First-principles data

SrCaFeGeO$_{6}$ [I$\bar{4}$m2] / PET-OMat-S (machine-learned potential) / volume per atom: 11.7 A^3/atom
NbCr$_{4}$Al$_{3}$ [P4/mmm] / DFT (PBEsol) / total magnetic moment per atom: 1.06 μ_B/atom
NiAu$_{2}$CuIn$_{2}$ [P3m1] / vdW-DF2 (remark: doubtful: it includes the strain energy of another functional's geometry) / ΔE$_{f}$: 0.28 eV/atom
CH$_{6}$BF$_{4}$N$_{3}$ [R3m] / rVV10 / effective mass of electrons: 0.81 m_e
Ti$_{2}$FeAuCo$_{2}$Al$_{2}$ [P$\bar{4}$m2], (001) in-plane biaxial strain of +0.75% / DFT (PBEsol) / density of electronic states g(E) within roughly 0.4 eV on either side of the Fermi level: 0.602 states/eV per atom / highest spin moment of any atom: 1.035 Bohr magnetons / strain energy: 1.139 meV atom⁻¹ / average in-plane stress (tensile positive): 1.580 GPa
La6GdSe8 [Fm-3m], -3.6% biaxial strain in the (001) plane / BEEF-vdW / calculated band-gap energy: 0.00 eV
YAgSe$_{2}$ [P$\bar{4}$2$_{1}$m] / DFT (PBEsol) / effective mass of electrons: 0.33 m_e
Ta4Co7Ag [R-3m], -3% uniaxial strain along [1-100] / MACE-MPA-0 (machine-learned potential) / strain energy: 8.757 meV atom⁻¹ / uniaxial stress (tension positive): -7.003 GPa
Ag$_{2}$ZnSnS$_{2}$Te$_{2}$ [P1] / DFT-LDA (remark: doubtful: it includes the strain energy of another functional's geometry) / total energy with respect to the Fmm2-ordered phase: 51.58 meV atom⁻¹
ordered Cd$_{0.6}$Hg$_{0.2}$Zn$_{0.2}$S [R3m] / DFT (PBEsol) / hole effective mass (harmonic mean over directions): 0.240 m_e
WC-type NbN [P-6m2], +0.75% shear strain between [1-100] and [0001] / DFT (PBEsol) / density of electronic states g(E) within roughly 0.2 eV on either side of the Fermi level: 0.125 states/eV per atom / strain energy: 0.438 meV atom⁻¹ / σ$_{shear}$: 1.759 GPa
NbMo$_{3}$SSe$_{7}$ [P3m1], (0001) in-plane biaxial strain of +1.6% / HSE06 hybrid DFT / density of electronic states g(E) within roughly 0.4 eV on either side of the Fermi level: 0.180 states/eV per atom
CoPt$_{4}$ [I4/mmm] / MACE-MPA-0 (machine-learned potential) / ΔE$_{f}$: -0.07 eV/atom
ordered Ba$_{2.5}$Sr$_{0.5}$LaIn$_{4}$ [I4/mmm], (100) in-plane biaxial strain of -1% / r2SCAN meta-GGA / density of electronic states g(E) within roughly 0.4 eV on either side of the Fermi level: 0.630 states/eV per atom / strain energy: 1.780 meV atom⁻¹ / average in-plane stress (tensile positive): -0.783 GPa
W$_{4}$SiC [P4/mcc] / r2SCAN meta-GGA / volume per atom: 13.2 A^3/atom
LaCu$_{5}$ [F$\bar{4}$3m] / PET-OMAD-S (machine-learned potential) / Hill shear modulus: 32.48 GPa / E$_{Hill}$: 88.31 GPa / second-order elastic constant C$_{11}$: 145.4 GPa / second-order elastic constant C$_{12}$: 84.21 GPa / second-order elastic constant C$_{44}$: 33.82 GPa / Poisson's ratio (Hill): 0.359
C56H62Sn2 [P-1] / PET-OMat-S+D3(BJ) (machine-learned potential) / volume per atom: 9.3 A^3/atom
C8H8BrNS2 [P2_1, #4] / rVV10 / ΔE$_{f}$: -0.10 eV/atom
CH$_{6}$F$_{6}$N$_{3}$As [R$\bar{3}$m], at a pressure of 6 GPa / HSE06+D3(BJ) / calculated band-gap energy: 5.11 eV
BaLaAlO$_{4}$ [I4mm] / DFT (PBEsol) / cell length a: 3.831 Å / cell parameter along the c axis: 12.71 Å / crystallographic density D$_{x}$: 6.540 g/cm3 / average nearest-neighbor distance: 2.123 Å
Co$_{3}$Ga [Fm$\bar{3}$m] / OFR2 / ΔE$_{f}$: -0.11 eV/atom
In$_{3}$PbBi [P2$_{1}$/m] / DFT (PBEsol) / volume per atom: 27.9 A^3/atom
TiNbCo$_{2}$Cu [Ama2] / DFT (PBEsol) / volume per atom: 13.2 A^3/atom
SrO2 [Pnma] / HSE06+BSE / exciton binding energy (lowest direct state): 2.725 eV
CrSi [P21/c], -3% uniaxial strain along [100] / M06-SX / density of electronic states g(E) within roughly 0.2 eV on either side of the Fermi level: 0.142 states/eV per atom
MnCo4Fe4 [I4/mmm] / DFT (PBEsol) (remark: doubtful) / frequency of the lowest Γ-point optical mode (negative values denote imaginary frequencies): 177.1 1/cm
Y$_{2}$MnZrS$_{6}$ [R3], (10$\bar{1}$0) in-plane biaxial strain of -0.8% / DFT (PBEsol) / volume per atom: 21.8 A^3/atom
orthorhombic Cu$_{2}$CdGeS$_{4}$, (010) in-plane biaxial strain of -1% / HSE06 hybrid DFT / maximum first-shell S–neighbour separation r$_{max}$: 2.547 Å / ε$_{zz}$ (z normal to the (010) plane): 0.999 %
Mn$_{2}$Fe$_{3}$Ni$_{2}$ [I4mm] / r2SCAN meta-GGA (remark: doubtful: it includes the strain energy of another functional's geometry) / ΔE$_{f}$: 0.20 eV/atom
Bi3GaS3Te3 [Pm] / evGW0@r2SCAN / strong-absorption edge at α = 10 × 10⁴ cm⁻¹: 2.205 eV / R at 589 nm: 41.72 % / refractive index at 589 nm: 4.623 / extinction coefficient κ (λ = 589 nm): 0.334 / refractive index at 193 nm: 0.929 / extinction coefficient κ (λ = 193 nm): 1.905
Na$_{5}$AuAs$_{2}$ [R$\bar{3}$m] / DFT (PBEsol) (remark: doubtful) / static dielectric constant ε$_{0}$: 20.1
Ta$_{5}$Pt [C2/m] / HSE06 hybrid DFT / ΔE$_{f}$: -0.34 eV/atom